Mg₂HgF₆ (P3̄1m) by HSE06 → net magnetic moment 0.00 μB per atom
NiO2 (Pnma) by r²SCAN → formation energy -0.85 eV per atom
AuS2I (C2/m) by r²SCAN+rVV10 → net magnetic moment 0.00 μB per atom
Cu₂MgO₄ (C2/m) by r²SCAN+rVV10 → volume 10.0 Å³ per atom